InAlNSb in P3m1, No. 156; RPBE; density of states within about 0.2 eV of the Fermi energy 0.209 states/eV per atom
SrSc$_{2}$PbO$_{6}$ in P4/mmm, No. 123, under 3 GPa; PW91; density of states within about 0.2 eV of the Fermi energy 0.985 states/eV per atom